Calculated properties

r²SCAN gives ZrTaAl (Imma) a principal component of the electric field gradient at the zirconium site of -4.63 ×10²¹ V/m², a η$_Q$(Zr) of 0.79, a magnitude of the Zr quadrupole coupling constant of 19.7 MHz, a highest nuclear quadrupole resonance frequency of zirconium of 5.39 MHz, a principal component of the electric field gradient at the tantalum site of 23.3 ×10²¹ V/m² and a η$_Q$(Ta) of 0.03.

r²SCAN gives BaZnAl (P-6m2) a principal component of the electric field gradient at the barium site of -10.7 ×10²¹ V/m², a η$_Q$(Ba) of 0.00, a magnitude of the Ba quadrupole coupling constant of 60.9 MHz, a highest nuclear quadrupole resonance frequency of barium of 30.4 MHz, a principal component of the electric field gradient at the zinc site of 4.41 ×10²¹ V/m² and a η$_Q$(Zn) of 0.00.

r²SCAN gives Na2CdZn2O4 (C2/m) a principal component of the electric field gradient at the sodium site of 1.54 ×10²¹ V/m², a η$_Q$(Na) of 0.02, a magnitude of the Na quadrupole coupling constant of 3.86 MHz, a highest nuclear quadrupole resonance frequency of sodium of 1.93 MHz, a principal component of the electric field gradient at the cadmium site of 12.1 ×10²¹ V/m² and a η$_Q$(Cd) of 0.02.

r²SCAN predicts that Ba$_3$In$_2$Ge$_4$ (C2/m) has a principal component of the electric field gradient at the indium site of -0.87 ×10²¹ V/m², a η$_Q$(In) of 0.18, a magnitude of the In quadrupole coupling constant of 16.3 MHz and a highest nuclear quadrupole resonance frequency of indium of 2.70 MHz.

r²SCAN+rVV10 gives Rb$_3$Tl$_3$CaCl$_8$ (R-3m) a principal component of the electric field gradient at the rubidium site of 2.79 ×10²¹ V/m², a η$_Q$(Rb) of 0.88, a magnitude of the Rb quadrupole coupling constant of 9.00 MHz, a highest nuclear quadrupole resonance frequency of rubidium of 5.04 MHz, a principal component of the electric field gradient at the thallium site of 5.56 ×10²¹ V/m² and a η$_Q$(Tl) of 0.50.

r²SCAN gives Ba2Ag3ZnGa4 (P-4m2) a principal component of the electric field gradient at the barium site of 2.17 ×10²¹ V/m², a η$_Q$(Ba) of 0.55, a magnitude of the Ba quadrupole coupling constant of 12.4 MHz, a highest nuclear quadrupole resonance frequency of barium of 6.49 MHz, a principal component of the electric field gradient at the zinc site of 0.20 ×10²¹ V/m² and a η$_Q$(Zn) of 0.00.

r²SCAN predicts that Ta$_2$Co$_3$Ni$_2$ (C2/m) has a principal component of the electric field gradient at the tantalum site of 6.24 ×10²¹ V/m², a η$_Q$(Ta) of 0.42, a magnitude of the Ta quadrupole coupling constant of 478 MHz, a highest nuclear quadrupole resonance frequency of tantalum of 101 MHz, a principal component of the electric field gradient at the nickel site of -2.41 ×10²¹ V/m² and a η$_Q$(Ni) of 0.26.

r²SCAN gives MgZn$_6$Ga$_8$ (R-3) a principal component of the electric field gradient at the magnesium site of 0.67 ×10²¹ V/m², a η$_Q$(Mg) of 0.00, a magnitude of the Mg quadrupole coupling constant of 3.22 MHz, a highest nuclear quadrupole resonance frequency of magnesium of 0.967 MHz, a principal component of the electric field gradient at the zinc site of 2.68 ×10²¹ V/m² and a η$_Q$(Zn) of 0.78.

r²SCAN gives CsAg(BF$_4$)$_2$ (R-3) a principal component of the electric field gradient at the cesium site of 1.48 ×10²¹ V/m², a η$_Q$(Cs) of 0.00, a magnitude of the Cs quadrupole coupling constant of 0.123 MHz, a highest nuclear quadrupole resonance frequency of cesium of 0.026 MHz, a principal component of the electric field gradient at the silver site of 0.65 ×10²¹ V/m² and a η$_Q$(Ag) of 0.00.

r²SCAN gives ZnTa$_2$O$_6$ (Imm2) a principal component of the electric field gradient at the zinc site of -2.46 ×10²¹ V/m², a η$_Q$(Zn) of 0.18, a magnitude of the Zn quadrupole coupling constant of 7.26 MHz, a highest nuclear quadrupole resonance frequency of zinc of 2.16 MHz, a principal component of the electric field gradient at the tantalum site of -10.5 ×10²¹ V/m² and a η$_Q$(Ta) of 0.73.

r²SCAN gives Ca$_4$SnP (P4/mmm) a principal component of the electric field gradient at the phosphorus site of -0.51 ×10²¹ V/m² and a η$_Q$(P) of 0.00.

r²SCAN predicts that SrBiCuOSe2 (P21/m) has a principal component of the electric field gradient at the oxygen site of 8.80 ×10²¹ V/m², a η$_Q$(O) of 0.01, a magnitude of the O quadrupole coupling constant of 5.44 MHz and a highest nuclear quadrupole resonance frequency of oxygen of 1.63 MHz.